Computed values

We ran PBEsol on MgGeP2 (I-42d) (-2% biaxial strain in the (100) plane) (remark: without LO-TO splitting) and found that its highest phonon wavenumber at q = 0 (without LO–TO splitting) is 389 cm^-1.